First-principles data

Within SCAN+rVV10, K2GeAs2 (Ibam) (remark: doubtful: it includes the strain energy of another functional's geometry) is found to have a formation energy of -0.5 eV/atom.
Zr3Pd2Zn (P4mm) was studied in r2SCAN meta-GGA, where its formation energy equals -0.5 eV/atom.
Within r2SCAN+SOC, TaMoCN (Pmm2) is found to have a formation energy of -0.8 eV/atom.
Within DFT (PBEsol), YScGe2 (Amm2) is found to have a formation energy of -0.9 eV/atom.
Within BLYP, In2SnBi2 (C2/m) (remark: doubtful: it includes the strain energy of another functional's geometry) is found to have a formation energy of 0.2 eV/atom.
Within r2SCAN meta-GGA, V6WSi (Pm-3) is found to have a formation energy of -0.2 eV/atom.
Within SCAN, InAsO2 (R-3m) (remark: doubtful: it includes the strain energy of another functional's geometry) is found to have a formation energy of -1.2 eV/atom.
Within r2SCAN+rVV10, CrMoPd8 (P4/m) (remark: not the ground state) is found to have a formation energy of -0.1 eV/atom.
PdSnF6 (R-3) was studied in r2SCAN meta-GGA, where its formation energy equals -2.1 eV/atom.
LaSnSbSe6 (P312) was studied in MACE-MPA-0 (machine-learned potential), where its formation energy equals -0.6 eV/atom.
Within r2SCAN meta-GGA, LiAsF6 (C2/m) is found to have a formation energy of -2.6 eV/atom.
Within DFT-LDA, Ge3S2Se2Te2 (P3m1) is found to have a formation energy of -0.1 eV/atom.
Within PET-MAD-S 1.6 (machine-learned potential), Mg2Cd3ZnSe6 (P-4m2) is found to have a formation energy of -1.0 eV/atom.
Within PET-OMAD-S (machine-learned potential), In5As4Sb (Imm2) is found to have a formation energy of -0.2 eV/atom.
tantalum digermanide (P6222) was studied in HSE06 hybrid DFT (remark: doubtful: it includes the strain energy of another functional's geometry), where its formation energy equals -0.3 eV/atom.
Within DFT (PBEsol), ZrHf2NbN4 (P4/mmm) is found to have a formation energy of -1.7 eV/atom.
Ba2GeTe2F2 (P-4m2) was studied in rSCAN (remark: doubtful: it includes the strain energy of another functional's geometry), where its formation energy equals -2.3 eV/atom.
Ba2HfS2Te2 (I4/mmm) was studied in DFT (PBEsol), where its formation energy equals -1.8 eV/atom.
Within SevenNet-0 (machine-learned potential), InAlO3 (Pmn21) is found to have a formation energy of -2.1 eV/atom.
Within HSE06 hybrid DFT, In2Ga2PAs3 (R3m) (remark: doubtful: it includes the strain energy of another functional's geometry) is found to have a formation energy of -0.4 eV/atom.
Sr2ScRuO6 (Fm-3m) was studied in DFT-LDA (remark: not the ground state; doubtful), where its formation energy equals -2.9 eV/atom.
Within r2SCAN meta-GGA, NbNi2Si3 (P-4m2) is found to have a formation energy of -0.4 eV/atom.
Ta2MoSi6 (C222) was studied in PET-OMat-S (machine-learned potential), where its formation energy equals -0.5 eV/atom.
Within vdW-DF2, BaAu2Si2 (I4/mmm) is found to have a formation energy of -0.4 eV/atom.
Within HSE06 hybrid DFT, Y3TaO7 (C2221) is found to have a formation energy of -3.6 eV/atom.
Within DFT (PBEsol), Ca4O3 (P-43m) is found to have a formation energy of -2.4 eV/atom.
Within GAM, Ag3BiSe4 (C2/m) is found to have a formation energy of 0.0 eV/atom.
Within PET-OMAD-S (machine-learned potential), YRh2B2 (Fddd) is found to have a formation energy of -0.7 eV/atom.
Hf2SSe2Te (P3m1) was studied in BEEF-vdW, where its formation energy equals -1.3 eV/atom.
Within DFT (PBEsol), LaZrB4 (P6/mmm) is found to have a formation energy of -0.7 eV/atom.
Within r2SCAN+D3(BJ), Au2AgAl (P4/mmm) is found to have a formation energy of -0.2 eV/atom.
Within r2SCAN meta-GGA, TaZrCN (Pmm2) is found to have a formation energy of -1.2 eV/atom.